Task: estimate the r2SCAN result for Si incorporated on the N sublattice in c-boron nitride (remark: this charge state isn't settled).
Answer: shortest Si–B bond length, q = +3 1.80 Å, displacement of Si from the lattice site in charge state +3 0.09 Å, shortest Si–B bond length, q = +2 1.87 Å, displacement of Si from the lattice site in charge state +2 0.00 Å, shortest Si–B bond length, q = +1 1.80 Å and displacement of Si from the lattice site in charge state +1 0.03 Å